Y8As4P3S [R-3m] | r2SCAN meta-GGA | band centre from the Fermi level (filled shells, P 3p) -2.88 eV | electrons per atom (filled shells, S 3p) 4.7 | band centre from the Fermi level (filled shells, S 3p) -4.79 eV
Cs3CaSn2F9 [P-3m1] | r2SCAN meta-GGA | hole mass (in the ab plane) 0.94 m_e | hole mass (along c) 1.3 m_e
RhSeF [C2/m] | r2SCAN+rVV10 | bulk over shear modulus 2.08 | longitudinal sound speed 3.47 km/s | transverse sound speed 1.88 km/s | mean sound speed 2.10 km/s | Debye temperature 244 K | minimum lattice thermal conductivity 0.62 W/(m K)
LaAgZnGa2 [I-4m2] | r2SCAN meta-GGA | shear modulus 44.6 GPa | Young's modulus 113 GPa | Poisson ratio 0.27 | density 7.38 g/cm³ | hydrostatic bulk modulus 81.8 GPa | universal anisotropy index 0.27